B27 TiSi, wavelength: 633, thickness: 10 | r²SCAN, from the optical spectrum | plasma energy of the free electrons 2.52 eV